Calculated properties

Calculations on LuCuSn in P63/mmc with PBEsol yield a volume per atom of 19.9 Å3/atom.